Calculated properties

compound; functional; remark; energy of a form that breaks surface bonds, relative to the lowest intact form [eV]
a 2-atom Sn cluster on Si(111), with one H on each top Si atom; r2SCAN+rVV10; "this method missed its lab check; reactions weren't searched for, so a lower one may exist"; -1.02
a 3-atom W cluster on TiN(111), with a full layer of F in the places of the next N; r2SCAN+rVV10; "an idealized termination; this method missed its lab check; reactions weren't searched for, so a lower one may exist"; -5.99